r²SCAN+rVV10 run on Si0.93Y0.07O1.965 glass (remark: a learned potential made the glass) finished: mass density = 2.370 g/cm³, Young's modulus of elasticity = 62.4 GPa, ⟨CN_cation⟩ = 4.09, average bond length = 1.675 Å, formation energy per atom = -3.00 eV per atom
r²SCAN with HSE06's shift run on Si0.8La0.2O1.9 glass (remark: a learned potential made the glass) finished: refractive index at 633 nm = 1.591
r²SCAN+rVV10 run on Zn0.52Ge0.3W0.12Al0.06O1.57 glass (remark: a learned potential made the glass) finished: mass density = 5.329 g/cm³, Young's modulus of elasticity = 79.4 GPa, ⟨CN_cation⟩ = 4.51, average bond length = 1.906 Å, formation energy per atom = -1.87 eV per atom
r²SCAN with HSE06's shift run on Si0.94Y0.06OxNy glass (N/(N+O) = 0.35) (remark: a learned potential made the glass) finished: theoretical optical band gap (Tauc) = 5.15 eV, refractive index at 633 nm = 1.703
a learned potential run on amorphous Si49.5Al40.5Ta10 oxide finished: mass density = 2.944 g/cm³, atomic density (N) = 69.62 atoms/nm³, ⟨CN_cation⟩ = 4.182
r²SCAN+rVV10 run on Si0.91Al0.09OxNy glass (N/(N+O) = 0.28) (remark: a learned potential made the glass) finished: mass density = 2.649 g/cm³, Young's modulus of elasticity = 126 GPa, ⟨CN_cation⟩ = 4.02, average bond length = 1.678 Å, formation energy per atom = -2.35 eV per atom
DFT (r2SCAN) run on B7Ca68P5Zr20 glass (remark: a learned potential made the glass) finished: mass density = 2.281 g/cm³, average coordination number Z = 11.9, average bond length = 3.612 Å, formation energy per atom = -0.0374 eV per atom
r²SCAN+rVV10 run on amorphous C94H6 at 2.424 g/cm³ (remark: a learned potential made the glass) finished: Young's modulus of elasticity = 326 GPa, average coordination number Z = 3.22, average bond length = 1.454 Å, formation energy per atom = 0.566 eV per atom, P = 3.0 GPa
DFT (r2SCAN) run on Ti0.73Pb0.27O1.73 glass (remark: a learned potential made the glass) finished: zero-frequency dielectric constant = 30.1
r²SCAN+rVV10 run on amorphous Zr75La25 oxide (remark: a learned potential made the glass) finished: mass density = 5.635 g/cm³, Young's modulus of elasticity = 114 GPa, ⟨CN_cation⟩ = 6.53, average bond length = 2.230 Å, formation energy per atom = -3.69 eV per atom
a learned potential run on amorphous Si71Al29 oxide finished: mass density = 2.320 g/cm³, atomic density (N) = 69.45 atoms/nm³, ⟨CN_cation⟩ = 4.041
DFT (r2SCAN) run on B0.38Y0.34Si0.28O1.64 glass (remark: a learned potential made the glass) finished: zero-frequency dielectric constant = 8.57
r²SCAN with HSE06's shift run on amorphous Si87Al13 oxynitride with 55% N (remark: a learned potential made the glass) finished: theoretical optical band gap (Tauc) = 5.00 eV, refractive index at 633 nm = 1.826
r²SCAN+rVV10 run on Si0.5Al0.36Ca0.14OxNy glass (N/(N+O) = 0.5) (remark: a learned potential made the glass) finished: mass density = 2.946 g/cm³, Young's modulus of elasticity = 159 GPa, ⟨CN_cation⟩ = 4.43, average bond length = 1.909 Å, formation energy per atom = -2.15 eV per atom
r²SCAN+rVV10 run on Si–H glass (92 at.% Si and 8 at.% H, 2.414 g/cc) (remark: a learned potential made the glass) finished: Young's modulus of elasticity = 118 GPa, average coordination number Z = 4.01, average bond length = 2.331 Å, formation energy per atom = 0.265 eV per atom, P = 3.9 GPa
r²SCAN+rVV10 run on Si0.4Y0.28Al0.22B0.1OxNy glass (N/(N+O) = 0.15) (remark: a learned potential made the glass) finished: mass density = 3.453 g/cm³, Young's modulus of elasticity = 99.3 GPa, ⟨CN_cation⟩ = 4.68, average bond length = 1.948 Å, formation energy per atom = -2.93 eV per atom
DFT (r2SCAN) run on Si0.51B0.42Li0.07O1.685 glass (remark: a learned potential made the glass) finished: zero-frequency dielectric constant = 3.96
r²SCAN with HSE06's shift run on As5S50Te45 glass (remark: a learned potential made the glass; this method failed a lab check: Tauc gap, between like materials) finished: theoretical optical band gap (Tauc) = 0.705 eV
DFT (r2SCAN) run on SiOxNy glass (N/(N+O) = 0.92) (remark: a learned potential made the glass) finished: zero-frequency dielectric constant = 8.57
DFT (r2SCAN) run on Al0.4Si0.4Y0.2OxNy glass (N/(N+O) = 0.3) (remark: a learned potential made the glass) finished: zero-frequency dielectric constant = 9.34
a learned potential run on La0.5Si0.22Ta0.15Al0.13O1.76 glass finished: mass density = 5.524 g/cm³, atomic density (N) = 68.28 atoms/nm³, ⟨CN_cation⟩ = 6.008
r²SCAN with HSE06's shift run on Ge5S5Sb34Se56 glass (remark: a learned potential made the glass) finished: refractive index at 1550 nm = 3.077
DFT (r2SCAN) run on Ti0.54Ta0.4Ba0.06O2.14 glass (remark: a learned potential made the glass) finished: zero-frequency dielectric constant = 25.7
DFT (r2SCAN) run on Ta0.86Bi0.14O2.36 glass (remark: a learned potential made the glass) finished: zero-frequency dielectric constant = 19.4
DFT (r2SCAN) run on Ti0.83Zr0.17O2 glass (remark: a learned potential made the glass) finished: zero-frequency dielectric constant = 32.0
r²SCAN with HSE06's shift run on amorphous Si79B21 oxynitride with 45% N (remark: a learned potential made the glass) finished: theoretical optical band gap (Tauc) = 5.35 eV, refractive index at 633 nm = 1.717
r²SCAN with HSE06's shift run on Ti0.43Ge0.3Bi0.27O1.865 glass (remark: a learned potential made the glass) finished: theoretical optical band gap (Tauc) = 3.99 eV, refractive index at 633 nm = 2.184
r²SCAN+rVV10 run on B0.68Y0.17P0.15O1.65 glass (remark: a learned potential made the glass) finished: mass density = 2.774 g/cm³, Young's modulus of elasticity = 54.0 GPa, ⟨CN_cation⟩ = 3.89, average bond length = 1.687 Å, formation energy per atom = -2.75 eV per atom
DFT (r2SCAN) run on Co0.9P0.1 glass (remark: a learned potential made the glass) finished: mass density = 8.519 g/cm³, average coordination number Z = 12.4, average bond length = 2.491 Å, formation energy per atom = 0.00898 eV per atom
r²SCAN+rVV10 run on C0.38Si0.24B0.2N0.18 glass (3.048 g/cc) (remark: a learned potential made the glass) finished: Young's modulus of elasticity = 348 GPa, average coordination number Z = 3.75, average bond length = 1.697 Å, formation energy per atom = -0.0786 eV per atom, P = 7.8 GPa
hybrid DFT (HSE06) run on Si0.54Al0.24La0.22O1.77 glass (remark: a learned potential made the glass) finished: theoretical energy gap including band tails = 5.79 eV
DFT (r2SCAN) run on Zr0.5Ti0.45Ba0.05O1.95 glass (remark: a learned potential made the glass) finished: zero-frequency dielectric constant = 25.4